Calculated properties

1. K2CoF2Br2 [C2/m, no. 12], (001) plane strained biaxially by +2%: HSE06 longest F–neighbour distance in the first coordination sphere 1.928 Å, perpendicular strain ε_⊥ along the (001) normal -1.761 %
2. Ca3SnF2 (calcium tin fluoride) [Cmcm, no. 63], (001) plane strained biaxially by -0.8%: r²SCAN longest F–neighbour distance in the first coordination sphere 2.294 Å, perpendicular strain ε_⊥ along the (001) normal 0.491 %
3. F [C2/m], at 3 GPa: r2SCAN+D3(BJ) (remark: doubtful) longest F–neighbour distance in the first coordination sphere 1.397 Å, relative change in volume ΔV/V_0 -18.25 %